DFT results

At the r2SCAN+rVV10 level, Ga2S3 (Imm2) shows a magnetic moment of 0.00 μB/atom.